{"formula": "alpha-Ti", "sg": "P63/mmc", "case": "substitutional tungsten atom (W(Ti))", "xc": "RPBE", "remark": "the same calculation in PBEsol missed its lab check", "lowest eigenvalue of the elastic dipole tensor (positive for lattice expansion) [eV]": -3.7, "median of the three elastic dipole tensor eigenvalues (positive when the crystal tends to expand) [eV]": -1.0, "highest principal component of the elastic dipole tensor, P_max (positive for expansion of the host) [eV]": -0.1}
{"formula": "Ni3B", "sg": "Pnma", "case": "relaxed using the r2SCAN functional, c the shortest axis and b the longest", "xc": "r²SCAN", "ρλ along the a axis at constant λ [×10⁻¹⁶ Ω m²]": 15.9, "product of bulk resistivity and electron mean free path for current along b, with constant mean free path [×10⁻¹⁶ Ω m²]": 8.48, "(ρ₀λ)_c, constant mean free path [×10⁻¹⁶ Ω m²]": 9.61, "ρ×λ figure of merit (constant mean free path, from the isotropic average of the conductivity tensor) [×10⁻¹⁶ Ω m²]": 10.5}
{"formula": "gas-phase reaction SiH3(NH2) → SiH2(NH2) + H", "xc": "CCSD(T)//PBE0-D3(BJ)", "bond dissociation enthalpy at 298 K [kJ mol⁻¹]": 380.0}
{"formula": "an adlayer of CN on Al/Sc-terminated Al3Sc(111)", "case": "1.16 nm² cell", "xc": "r2SCAN+rVV10//rev-vdW-DF2", "remark": "not checked against measurements; the surface itself rearranges", "adlayer formation energy per adsorbate at 0.9 nm⁻², from CH4(g), NH3(g) and H2(g) [eV]": 2.09, "adlayer formation energy per adsorbate at 5.2 nm⁻², from CH4(g), NH3(g) and H2(g) [eV]": 2.45}
{"formula": "free-standing (101) slab of polar orthorhombic (Pca21) HfO2 with 6 cation layers", "case": "P along c, adsorption of 1 OH⁻ on the P+ surface and 1 H⁺ on the P− surface per 36 Å²", "xc": "HSE06 on r2SCAN+rVV10 geometries", "remark": "not checked against measurements; sensitive to the arrangement of H", "vacuum level on the side the polarization points toward minus that on the opposite side [eV]": 0.18, "ionisation potential shift relative to the clean slab (measured from the bulk valence band maximum, averaged over the two faces) [eV]": -0.44}
{"formula": "gaseous Bi(NMe2)2", "case": "name: bis(dimethylamido)bismuth", "xc": "ωB97M-V//ωB97X-D3(BJ)", "Bi 6p AO contribution to the ionized MO (vertical ionization) [%]": 75, "N 2p AO contribution to the ionized MO (vertical ionization) [%]": 18, "r_rms of the orbital vacated on vertical ionisation [Å]": 2.0}
{"formula": "bare Mo(110)", "case": "bis(tert-butylimido)bis(dimethylamido)molybdenum adsorbed, 1.54 nm² cell", "xc": "r2SCAN+rVV10", "shortest distance from the molecule's N to the surface's Mo [Å]": 1.97, "shortest Mo(molecule)–Mo(surface) distance [Å]": 2.65, "Δd_max(Mo–N)/d_0 upon adsorption [%]": 18, "total Bader charge of the adsorbed molecule [e]": -1.70}
{"formula": "the gas-phase ion-pair formation e⁻ + Ni(C2H4)(CO)2 → Ni(CO)2⁻ + C2H4⁺ + e⁻", "xc": "r2SCAN-D4//ωB97X-D3(BJ)", "remark": "not checked against measurements; the double hybrid and the other functionals disagree", "minimum energy thermochemically required for the reaction at 0 K [eV]": 11.03}